Computed values

When Y4Co2NiGa [Pmm2] is calculated with HSE06 hybrid DFT (remark: doubtful: it includes the strain energy of another functional's geometry), the energy relative to the composition-weighted average of Y₄Co₃Ga and Y₄Ni₃Ga in their Pmm2 forms is 139.8 meV per atom.